First-principles data

## Ca3ZnO4 [P-43m]
DFT (LDA) results
remark: doubtful
hole conductivity effective mass (directional harmonic mean): 8.681 mₑ

## ordered Mg0.25Cd0.25Zn0.5O [Pm]
DFT-PBEsol results
hole conductivity effective mass (directional harmonic mean): 0.509 mₑ

## PbCd4Se5 [Imm2]
optB88-vdW results
hole conductivity effective mass (directional harmonic mean): 2.094 mₑ

## ordered Ga0.5Al0.375In0.125N [R-3m]
DFT-PBE results
remark: doubtful
hole conductivity effective mass (directional harmonic mean): 0.472 mₑ

## TiSiCO6 [P2]
LAK results
remark: doubtful
hole conductivity effective mass (directional harmonic mean): 2.027 mₑ

## K2PO3F [Pnma]
DFT (r2SCAN) results
remark: doubtful
hole conductivity effective mass (directional harmonic mean): 3.434 mₑ

## GeSi5 [P2_1/m]
DFT-PBEsol results
hole conductivity effective mass (directional harmonic mean): 0.200 mₑ

## CsRbSnBr4Cl2 [I-4m2]
rev-vdW-DF2 results
remark: doubtful
hole conductivity effective mass (directional harmonic mean): 1.247 mₑ

## ScGaO3 [C2/m]
DFT-PBE results
remark: doubtful
hole conductivity effective mass (directional harmonic mean): 1.458 mₑ

## In4AlGaSe3S3 [Cm]
PBE+D3 results
hole conductivity effective mass (directional harmonic mean): 0.412 mₑ

## MgZnCd2F8 [Immm]
DFT-PBEsol results
remark: doubtful
hole conductivity effective mass (directional harmonic mean): 2.286 mₑ

## Sb2SSeTe [R3m]
PBE+D3(BJ) results
hole conductivity effective mass (directional harmonic mean): 0.205 mₑ
Hill shear modulus: 24.83 GPa
isotropic Young's modulus in the Voigt–Reuss–Hill (VRH) scheme: 61.48 GPa
stiffness matrix element C11: 86.94 GPa
stiffness matrix element C12: 27.72 GPa

## AlBPN [Pmc21]
PBE+D3(BJ) results
hole conductivity effective mass (directional harmonic mean): 0.374 mₑ

## CSi11 [C2]
mBJ results
hole conductivity effective mass (directional harmonic mean): 0.288 mₑ

## GeHfSiO6 [P2]
DFT-PBEsol results
remark: doubtful
hole conductivity effective mass (directional harmonic mean): 2.565 mₑ

## AsPS3 [P2_1/c]
PBE+D3(BJ) results
hole conductivity effective mass (directional harmonic mean): 1.142 mₑ